[r²SCAN] Pd1 Pt3 Si4 Zr2 (P-4m2, tetragonal): total DOS at the Fermi energy calculated with SOC = 0.34 per eV per atom